K2CaH4 (space group I4/mmm) | r²SCAN | density: 1.49 g cm⁻³ | decomposition energy (negative if stable): 28 meV atom⁻¹ | atomisation energy per atom: 2.31 eV/atom
Bi3SbTe6 (space group P21/m) | r²SCAN | density: 6.78 g cm⁻³ | decomposition energy (negative if stable): 37 meV atom⁻¹ | atomisation energy per atom: 2.50 eV/atom
GdPdZn (space group P-62m) | r²SCAN | density: 9.18 g cm⁻³ | decomposition energy (negative if stable): 11 meV atom⁻¹ | atomisation energy per atom: 3.91 eV/atom | density of states at the Fermi level: 0.67 per eV per atom
CaZn5 (space group P6/mmm) | r2SCAN+rVV10 | density: 6.06 g cm⁻³ | atomisation energy per atom: 2.03 eV/atom | density of states at the Fermi level: 0.303 per eV per atom
Sr2Fe2O5 (space group Pbam) | r2SCAN+rVV10 | density: 5.34 g cm⁻³ | decomposition energy (negative if stable): -22 meV atom⁻¹ | atomisation energy per atom: 5.55 eV/atom
Bi3InO6 (space group Ia-3) | r2SCAN+rVV10 | density: 8.68 g cm⁻³ | decomposition energy (negative if stable): 113 meV atom⁻¹ | atomisation energy per atom: 4.11 eV/atom
Ag7CoCr8Zr8S32 (space group Fmm2) | r²SCAN | density: 4.35 g cm⁻³ | decomposition energy (negative if stable): 19 meV atom⁻¹ | atomisation energy per atom: 4.63 eV/atom
Ca2Rh2As (space group C2/c) | r²SCAN | density: 5.90 g cm⁻³ | decomposition energy (negative if stable): 56 meV atom⁻¹ | atomisation energy per atom: 4.39 eV/atom | density of states at the Fermi level: 0.19 per eV per atom